DFT results

With transition-state theory on rev-vdW-DF2//r2SCAN+rVV10, we obtain for the reaction WCl4* + H2 → WHCl3* + HCl on amorphous SiO₂ with 4.1 OH per square nanometre, following O-H* + WCl₅ → O-WCl₄* + HCl (A = 1.45 nm², P = 10 Pa) (remark: not checked against measurements; one patch of a glass that a learned potential made; the precursor's own reaction is doubtful; the slab has a lower form) an Arrhenius activation energy of the gaseous product's desorption step, 250 °C of 0.43 eV and a log10 k_des (k_des in s⁻¹) for the gaseous product at 250 °C of 11.2. Calculations on the reaction [C4H9O3P]H* + Ru(EtCp)2 → [C4H9O3P]Ru(EtCp)* + EtCpH (Ru(EtCp)2 = bis(ethylcyclopentadienyl)ruthenium) at a full inhibitor layer of butylphosphonic acid (bound by BuPO3H2 + OH* → PC4H10O3* + H2O; 3.4 per nm²), less one molecule per cell, on native oxide of molybdenum, modeled as amorphous MoO₃ with 4.1 OH per nm² (A = 1.46 nm², P = 10 Pa) with transition-state theory on optB88-vdW//r2SCAN+rVV10 (remark: not checked against measurements; may be too low, as electrons probably enter the slab's coarsely sampled conduction band; one patch of a glass that a learned potential made; the reference layer relaxed to a lower form; with estimated vibrations) yield an Arrhenius activation energy of the gaseous product's desorption step, 250 °C of 1.70 eV and a log10 k_des (k_des in s⁻¹) for the gaseous product at 250 °C of 2.3. Calculations on the reaction N-H* + HfCl4 → N-HfCl3* + HCl at a full inhibitor layer of pinacolborane (bound by HBpin + H* → BC6H12O2* + H2; 1.7 per nm²) on amorphous Si3N4 with 4.3 NH2 and 4.3 NH per nm² (1.16 nm² cell, gas at 10 Pa) with transition-state theory on HSE06-D3(BJ)//r2SCAN+rVV10 (remark: not checked against measurements; its edge-sharing tetrahedra may be unusually reactive; one patch of a glass that a learned potential made; the separated products may be too high; the slab has a lower form; with estimated vibrations) yield an Arrhenius activation energy of the gaseous product's desorption step, 250 °C of 0.55 eV and a log10 k_des (k_des in s⁻¹) for the gaseous product at 250 °C of 10.5. Calculations on the reaction [C6H6N]* + GaCl3 → Cl* + [C6H6N]GaCl2 at a full inhibitor layer of aniline (bound by aniline + OH* → C6H6N* + H2O; 4.2 per nm²) on a-HfO₂ slab with 6.7 surface OH per nm² (A = 1.19 nm², P = 10 Pa) with transition-state theory on rev-vdW-DF2//r2SCAN+rVV10 (remark: not checked against measurements; in the adsorbed product the ligand only bridges to the surface; one patch of a glass that a learned potential made; with estimated vibrations) yield an Arrhenius activation energy of the gaseous product's desorption step, 250 °C of 0.86 eV and a log10 k_des (k_des in s⁻¹) for the gaseous product at 250 °C of 11.3. Calculations on the reaction O-H* + HfCl4 → O-HfCl3* + HCl at a full inhibitor layer of trimethoxy(propyl)silane (bound by Si(nPr)(OMe)3 + H* → SiC5H13O2* + CH4O; 2.0 per nm²), less one molecule per cell, on amorphous WO₃ with 4.1 OH/nm² (model of the native oxide on W) (A = 1.46 nm², P = 10 Pa) with transition-state theory on optB88-vdW//r2SCAN+rVV10 (remark: not checked against measurements; one patch of a glass that a learned potential made; other bonds change too; with estimated vibrations) yield an Arrhenius activation energy of the gaseous product's desorption step, 250 °C of 0.37 eV and a log10 k_des (k_des in s⁻¹) for the gaseous product at 250 °C of 12.4. Calculations on the reaction C12H28NSi* + H2 → SiMe2(nOct)(NMe2) + H* at a full inhibitor layer of (dimethylamino)dimethyl(octyl)silane (bound by SiMe2(nOct)(NMe2) → SiC12H28N* + ½ H2; 1.1 per nm²) on TiN (100), bare (A = 1.78 nm², P = 10 Pa) with transition-state theory on r2SCAN+rVV10 (remark: this method missed its lab check on layers' densities and losses; the reference surface relaxed to a lower form) yield an Arrhenius activation energy of the gaseous product's desorption step, 250 °C of 2.13 eV, a log10(ν_des / s⁻¹) of the gaseous product at 250 °C of 20.8 and a log10 k_des (k_des in s⁻¹) for the gaseous product at 250 °C of 0.2. With transition-state theory on optB88-vdW//r2SCAN+rVV10, we obtain for the reaction C4H7O2* + H2O → nPrCOOH + OH* at a full inhibitor layer of butanoic acid (bound by nPrCOOH → C4H7O2* + ½ H2; 6.1 per nm²) on clean copper (111) surface (A = 1.48 nm², P = 10 Pa) (remark: r2SCAN+rVV10 missed its lab check on layers' densities and losses; may be too slow, as its settled product isn't used) an Arrhenius activation energy of the gaseous product's desorption step, 250 °C of 0.94 eV and a log10 k_des (k_des in s⁻¹) for the gaseous product at 250 °C of 8.6. Calculations on the reaction C5H14NSi* + H2 → SiMe3(NMe2) + H* at a full inhibitor layer of (dimethylamino)trimethylsilane (bound by SiMe3(NMe2) → SiC5H14N* + ½ H2; 2.0 per nm²) on clean tungsten (110) surface (A = 1.48 nm², P = 10 Pa) with transition-state theory on r2SCAN+rVV10 (remark: this method missed its lab check on layers' densities and losses) yield an Arrhenius activation energy of the gaseous product's desorption step, 250 °C of 1.01 eV, a log10(ν_des / s⁻¹) of the gaseous product at 250 °C of 18.9 and a log10 k_des (k_des in s⁻¹) for the gaseous product at 250 °C of 9.1. With transition-state theory on r2SCAN+rVV10, we obtain for the reaction C6H11O* + H* → C6H12O at a full inhibitor layer of 3-hexyne (bound by hexyne + H* → C6H11*; 2.8 per nm²) on wurtzite CoO(0001) with 5.7 bridging OH per nm² (a model of native cobalt oxide) (surface cell area 1.40 nm²) (remark: this method missed its lab check on layers' densities and losses) an Arrhenius activation energy of the gaseous product's desorption step, 250 °C of 0.87 eV, a log10(ν_des / s⁻¹) of the gaseous product at 250 °C of 18.5 and a log10 k_des (k_des in s⁻¹) for the gaseous product at 250 °C of 10.1. With transition-state theory on rev-vdW-DF2//r2SCAN+rVV10, we obtain for the reaction [C6H6N]H* + Ru(EtCp)2 → [C6H6N]Ru(EtCp)* + EtCpH (Ru(EtCp)2 = bis(ethylcyclopentadienyl)ruthenium) at a full inhibitor layer of aniline (bound by aniline → aniline*; 0.9 per nm²) on non-crystalline Al₂O₃ with an areal fluorine density of 7.2 atoms nm⁻² (A = 1.11 nm², P = 10 Pa) (remark: not checked against measurements; one patch of a glass that a learned potential made; the separated products may be too high; the slab has a lower form; with estimated vibrations) an Arrhenius activation energy of the gaseous product's desorption step, 250 °C of 0.99 eV and a log10 k_des (k_des in s⁻¹) for the gaseous product at 250 °C of 8.6.